compound, space group, theory, result
K₂TlTiBr₆, "P1̄, triclinic", r2SCAN+U+rVV10 shifted to the HSE06 gap, refractive index at long wavelengths 1.88; electronic permittivity 3.53; refractive index at 589 nm 1.95; birefringence at long wavelengths 0.034; birefringence at 589 nm 0.037; onset of direct absorption at 1 per μm 2.79 eV
V₃OI₇, "P3m1, trigonal", r2SCAN+U+rVV10 shifted to the HSE06 gap, refractive index at 589 nm (across c) 2.10; refractive index at 589 nm (along c) 2.43
SrMgRh, "P4/nmm, tetragonal", r2SCAN meta-GGA, elastic constant (C11) 76.5 GPa; elastic constant (C12) 27.6 GPa; elastic constant (C13) 33.4 GPa; elastic constant (C33) 48.3 GPa; elastic constant (C44) 29.7 GPa; elastic constant (C66) 22.9 GPa
Mn₃Si, "Pm3̄n, cubic", r2SCAN meta-GGA, elastic constant (C11) 226 GPa; elastic constant (C12) 8.2 GPa; elastic constant (C44) 75.8 GPa